DFT results

Formula, Case, Theory, Remark, Bond length O-Si [Å], Bond length O-W (to the adsorbate) [Å]
"silanol-terminated SiO2 (α-cristobalite, (101) face) with 4.9 single ≡Si–OH sites per nm²", "surface O atom (bonded to Si, and to W of the adsorbate; 0.3 Å below the adsorbate-free surface's top heavy atom) beside the adsorbed product of the step O-WCl4* + H2S → O-WCl3(SH)* + HCl (earlier: WCl5 binds at O-H and loses Cl as HCl), coverage 0.61 per nm²", r2SCAN+rVV10, the product may have lower forms, 1.66, 1.81